DFT results

At the rev-vdW-DF2//r2SCAN+rVV10 level, the reaction F* + H* → HF(g) (recombinative desorption) at the two atoms of one dimer (Si-F and Ge-H) on otherwise H-covered Si(001)-2×1 (2.36 nm² cell) (remark: not checked against measurements) shows a reaction energy (to the separated products) of 2.52 eV, a reaction energy (to the adsorbed products, before desorption) of 2.24 eV and a desorption energy of the gaseous product of 0.28 eV. At the rev-vdW-DF2//r2SCAN+rVV10 level, the etch step *In + *PH2 + HF(g) → *In-F + PH3(g) (HF turning PH2 into PH3; once the site has reacted with 1 HF) on InP(100)-(2×2), ending in P dimers with one H each (1.39 nm² cell) (remark: not checked against measurements; other bonds change too) shows a reaction energy (from the separated reactants to the separated products, at the best site found) of 1.30 eV. At the rev-vdW-DF2//r2SCAN+rVV10 level, the reaction Hf(OtBu)4 → C16H35HfO4* + H* (by C-H scission; Hf(OtBu)4 = tetrakis(tert-butoxo)hafnium) at a full inhibitor layer of ethanol (bound by EtOH → C2H5O* + ½ H2; 5.7 per nm²), less one molecule per cell, on bare Ru(0001) (1.57 nm² cell) (remark: not checked against measurements; the inhibitors move aside, over an unknown barrier) shows a reaction energy (from the separated reactants to the adsorbed products) of -0.02 eV. At the optB88-vdW//rev-vdW-DF2 level, Mo(NH2)Cl3* → MoCl3* + NH2* on the Mo/N-terminated β-Mo2N(001) surface (remark: this method puts whole depositions too far uphill) shows a reaction energy (each species adsorbed separately) of 0.63 eV. According to rev-vdW-DF2, the reaction CH3CH2C* → CH3CHC* + H* on Al-terminated RuAl(100) (remark: not checked against measurements) has a reaction energy (each species adsorbed separately) of 0.09 eV. At the r2SCAN+rVV10//rev-vdW-DF2 level, NH3* → NH2* + H* on W(110) (remark: not checked against measurements) shows a reaction energy (each species adsorbed separately) of -1.01 eV. According to rev-vdW-DF2, dissociation of adsorbed CNH2 into CNH* and H* on Si-terminated NiSi2(111) (remark: not checked against measurements) has a reaction energy (each species adsorbed separately) of -0.16 eV. At the optB88-vdW//rev-vdW-DF2 level, the elementary step Si2H6* + Cl* ⟶ SiH3SiH2* + HCl* on Cl-precovered Mo(110) at 8.9 Cl per nm² (1.12 nm² cell) (remark: not checked against measurements; an adsorbed state may be short-lived) shows a reaction energy (each species adsorbed separately) of 0.69 eV. According to r2SCAN+rVV10//rev-vdW-DF2, the reaction CHCC* → CH* + C2* on Ni-terminated δ-Ni2Si(100) (axes b < a < c) (remark: not checked against measurements) has a reaction energy (each species adsorbed separately) of 0.44 eV. According to r2SCAN+rVV10, the reaction O-H* + Hf(NMe2)4 → O-Hf(NMe2)3* + HNMe2 (Hf(NMe2)4 = tetrakis(dimethylamido)hafnium) at a full inhibitor layer of hexanethiol (bound by HexSH + OH* → C6H13S* + H2O; 4.2 per nm²), less one molecule per cell, on amorphous HfO2 with 6.7×10¹⁴ OH/cm² (1.19 nm² cell) (remark: not checked against measurements; one patch of a glass that a learned potential made; the separated products may be too high) has a reaction energy (from the separated reactants to the separated products) of 0.11 eV. According to rev-vdW-DF2, the reaction Ti(CH3NCH2)* → Ti* + CH3NCH2* on Al-terminated γ-TiAl(110) (remark: this method puts whole depositions too far uphill) has a reaction energy (each species adsorbed separately) of 1.03 eV. At the optB88-vdW//r2SCAN+rVV10 level, the reaction [CHO2]* + Ru(EtCp)2 → EtCp* + [CHO2]Ru(EtCp) (Ru(EtCp)2 = bis(ethylcyclopentadienyl)ruthenium) at a full inhibitor layer of HCOOH (bound by HCOOH + OH* → CHO2* + H2O; 4.1 per nm²), less one molecule per cell, on amorphous SiO2 with 4.1×10¹⁴ OH/cm² (1.45 nm² cell) (remark: not checked against measurements; one patch of a glass that a learned potential made; the slab has a lower form) shows a reaction energy (from the separated reactants to the adsorbed products) of 0.97 eV. At the r2SCAN+rVV10 level, the reaction B-N + NH3 → B-NH2 + H-N of one molecule with one B-N bond in amorphous sp²-BN (at one 1.46 Å bond picked as typical, with the attacked B bonded to 3 N, and the leaving N to 3 B at angles of 106° and 128° to the bond) (remark: this method missed its lab check on reaction energies; the glass is a bond-switching model; other bonds change too) shows a reaction energy (from the free gas and the empty glass, negative if favourable) of 0.16 eV. At the optB88-vdW//r2SCAN+rVV10 level, the reaction O-H* + CoCp2 → O-Co(C5H5)* + CpH (CoCp2 = bis(cyclopentadienyl)cobalt) on amorphous Al2O3 with 7.2 OH per nm² (1.11 nm² cell) (remark: not checked against measurements; its electronic state is in doubt; one patch of a glass that a learned potential made; the slab has a lower form) shows a reaction energy (from the separated reactants to the separated products) of 1.11 eV and a desorption energy of the gaseous product of 1.32 eV. According to optB88-vdW//r2SCAN+rVV10, the reaction [C6H6N]* + MoCl5 → Cl* + [C6H6N]MoCl4* at a full inhibitor layer of aniline (bound by aniline + OH* → C6H6N* + H2O; 3.9 per nm²) on amorphous Ta2O5 with 4.7×10¹⁴ OH/cm² (1.27 nm² cell) (remark: not checked against measurements; in the adsorbed product the ligand only bridges to the surface; one patch of a glass that a learned potential made; the slab has a lower form) has a reaction energy (from the separated reactants to the adsorbed products) of -0.57 eV. According to r2SCAN+rVV10//rev-vdW-DF2, the reaction Al(CH3CH(CH2)CH3)2* → Al(CH3CH(CH2)CH3)* + CH3CH(CH2)CH3* on Al-terminated θ-CuAl2(001) (remark: this method puts whole depositions too far uphill) has a reaction energy (each species adsorbed separately) of -0.23 eV. According to optB88-vdW//rev-vdW-DF2, the elementary step CHC(CF3)O* + O* → CC(CF3)O* + OH* on Rh(211) (remark: not checked against measurements) has a reaction energy (each species adsorbed separately) of -0.68 eV. According to r2SCAN on r2SCAN+rVV10 geometries, the reaction Zn-O + HF → Zn-F + H-O of one molecule with one Zn-O bond in vitreous InGaZnO4 (at one 2 Å bond picked for a low transition state, with the attacked Zn bonded to 4 O, and the leaving O to 1 Ga, 2 Zn and 1 In at angles of 111°, 120° and 122° to the bond) (remark: the same calculation in r2SCAN+rVV10 missed its lab check on reaction energies; a learned potential made the glass; other bonds change too; the search is unsure in glasses with a metal; the molecule falls apart with no barrier) has a reaction energy (from the free gas and the empty glass, negative if favourable) of -0.31 eV. According to optB88-vdW//rev-vdW-DF2, the reaction W((CH3)3CN)2(N(CH3)2)* → W((CH3)3CN)2* + N(CH3)2* on Si-terminated tetragonal WSi2(112) (remark: this method puts whole depositions too far uphill) has a reaction energy (each species adsorbed separately) of -0.68 eV. At the RPBE//r2SCAN+rVV10 level, the reaction Cl* + H* → HCl(g) (recombinative desorption) at neighbouring atoms of two dimers in one row (Ge-Cl and Sn-H) on (001)-(2×1) surface of Ge, clean away from the reaction site (2.56 nm² cell) (remark: not checked against measurements) shows a reaction energy (to the separated products) of 0.72 eV, a reaction energy (to the adsorbed products, before desorption) of 0.75 eV and a desorption energy of the gaseous product of -0.03 eV. According to optB88-vdW//rev-vdW-DF2, the reaction Ti(N(CH3)2)2(NH3)* → Ti(N(CH3)2)(NH3)* + N(CH3)2* on N/Ti-terminated TiN(100) (remark: this method puts whole depositions too far uphill) has a reaction energy (each species adsorbed separately) of 1.34 eV. At the r2SCAN+rVV10//rev-vdW-DF2 level, the reaction Ir(hfac)* + O* → Ir* + CF3C(O)2CHC(CF3)O* on Ir(111) (hfac: hexafluoroacetylacetonate) (remark: this method puts whole depositions too far uphill) shows a reaction energy (each species adsorbed separately) of 0.44 eV. According to rev-vdW-DF2, the reaction (Cp)* → cyclo[CCHCHCHCH]* + H* on Si-terminated PtSi(011) (axes b < a < c) (remark: not checked against measurements) has a reaction energy (each species adsorbed separately) of -0.09 eV. At the RPBE//rev-vdW-DF2 level, the reaction SiBrCl2* → SiBrCl* + Cl* on Si-terminated TiSi(210) (axes b < c < a) (remark: not checked against measurements) shows a reaction energy (each species adsorbed separately) of -0.06 eV.